Computed values

## iridium in Fm-3m, rhenium replacing iridium at the 60-degree (1/2)⟨110⟩ dislocation, Burgers vector b = 1/2⟨110⟩, ξ = ⟨110⟩, glide on (111), linear defect density of 1 per 8.1 Å
DFT-PBEsol results
shortest interatomic distance to Re at the core: 2.66 Å
Löwdin charge on Re at the dislocation core: 0.23 e
lowest-energy site to core center distance: 4.7 Å
percentage excess in Voronoi volume at its preferred site in the pristine core: 4.3 %